formula; case; theory; remark; result
otherwise clean (10-10)-oriented GaN surface; "reaction NH3(g) + H* → NH2* + H2(g) (exchange with a surface group; the molecule's H atom bonds to the surface group's H atom, and the rest of the molecule stays on the surface) at a surface Ga atom, slab model with a 1.32 nm² lateral cell"; rev-vdW-DF2//r2SCAN+rVV10; not checked against measurements; "activation barrier relative to the adsorbed state 1.75 eV; relative energy of the transition state (zero = separated reactants) 0.18 eV; reverse reaction barrier relative to the adsorbed product state 0.56 eV"
hydroxylated MgO(111), with 13.1 bridging OH per nm²; gain peak (mostly the umbrella of CH3 bonded to Si) in the infrared difference spectrum (after less before, reacting groups only, field normal to the surface, 20 cm-1 line width) of the step O-H* + SiMe3(NMe2) → O-SiMe3* + HNMe2, 0.9 nm² cell; r2SCAN+rVV10; "not checked against measurements; the product may have lower forms"; increase in infrared intensity per cell (equivalent single line of the same height) 29 km/mol
orthorhombic Hf0.5Zr0.5O2 between TiN(111) electrodes with 5.6 more O per nm²; "O atom (bonded to 1 B at 1.49 Å, 3 Hf at 2.17 to 2.27 Å and 1 Zr at 2.65 Å; bonded to the added B; 2.6 Å into the orthorhombic Hf0.5Zr0.5O2 from the electrode's outer plane that the polarization points towards) at interstitial B (1.6 Å into the orthorhombic Hf0.5Zr0.5O2 from the electrode's outer plane that the polarization points towards) in a stack"; r2SCAN ΔSCF; "atoms' shifts narrowly missed their lab check; one small model of the interface; the oxide has a head-to-head domain wall; includes a wider rearrangement of the stack; atoms move off their sites; the oxide's binding energies are probably too high"; XPS binding energy of O 1s with respect to the Fermi level, calibrated to a single experimental line 532.11 eV
gas-phase dissociative electron attachment e⁻ + SiMe2(OMe)2 → SiMe(OMe)2 + CH3⁻; -; B2GP-PLYP-D3(BJ)//ωB97X-D3(BJ); not checked against measurements; thermochemical threshold at 0 K 4.03 eV